crystal	symmetry	case	functional	remark	defect formation energy [eV]
WSn3S4Se4	Cm	neutral Se vacancy (site 3 of 3), 24-atom cell, from the pure elements	MACE-MPA-0 (machine-learned potential)	-	1.23
cubic ScIrBi	F-43m, #216	neutral Arᵢ, supercell size: 24 atoms, reference: pure elements	WC	doubtful: it includes the strain energy of another functional's geometry	3.76
Fr2NiCl6	Fm-3m	neutral Cl-on-Ni antisite, 36-atom cell, from the pure elements	r²SCAN	-	5.71
tetragonal Ta₂NbIr	P4₂/mmc, #131	neutral Nb_Ir, supercell size: 32 atoms, reference: pure elements	OFR2	doubtful: it includes the strain energy of another functional's geometry	1.98
orthorhombic Ge₃Si₂C₃	Fmm2, #42	neutral C_Ge (next to 2 Ge and 2 Si), supercell size: 40 atoms, reference: pure elements	PBEsol+D3(BJ)	doubtful: it includes the strain energy of another functional's geometry	-0.82
Zr2Ti5NiSi8	Pm	neutral Zr vacancy (5-fold site), 32-atom cell, from the pure elements	PBEsol	-	3.60
orthorhombic Sc₃PtC	Imma, #74	neutral Vac_Sc (15-fold site), supercell size: 30 atoms, reference: pure elements	PBEsol	-	3.44
tetragonal Ca₂Zn₃Ga₄Al	P-4m2, #115	neutral Vac_Zn (5-fold site), supercell size: 40 atoms, reference: pure elements	PET-MAD-S 1.6 (machine-learned potential)	-	1.12
rhombohedral Sb₃Se₄	R-3m, #166	neutral Vac_Sb (site 1 of 2), supercell size: 49 atoms, chemical potential limit: Se-rich	r2SCAN+D3(BJ)	-	-1.81
Ta3W13	Amm2	neutral Ta vacancy (next to 1 Ta and 7 W), 32-atom cell, Ta-rich	PBEsol	-	4.63
triclinic HfTiNi₂Si₈	P1, #1	neutral Vac_Ni (5-fold site), supercell size: 36 atoms, reference: pure elements	PBEsol	-	1.28
tetragonal HfNi₉Si₂	P4/mmm, #123	neutral Vac_Ni (site 2 of 4), supercell size: 48 atoms, reference: pure elements	SevenNet-0 (machine-learned potential)	-	0.76
rhombohedral Cd₇Se₆Te	R3m, #160	neutral Cdᵢ, supercell size: 42 atoms, reference: pure elements	HSE06	doubtful: it includes the strain energy of another functional's geometry	2.21
tetragonal HfCoGe	P4/nmm, #129	neutral Vac_Co, supercell size: 24 atoms, reference: pure elements	r²SCAN	-	1.06
tetragonal Ca₂Pt₄Zn₃Ga	P-4m2, #115	neutral Caᵢ, supercell size: 30 atoms, reference: pure elements	PBEsol	-	1.73
trigonal Ta₄V₂C₃	P3m1, #156	neutral Va_C (site 2 of 3), supercell size: 36 atoms, reference: pure elements	MS-B86bl	doubtful: it includes the strain energy of another functional's geometry	3.01